gas-phase oxidative addition NbHCp2 + HI → NbH2Cp2I; PBE0-D3(BJ)//ωB97X-D3(BJ) (remark: the same calculation in ωB97M-V missed its lab check on transition metals' reaction enthalpies); 298 K reaction enthalpy -186.0 kJ/mol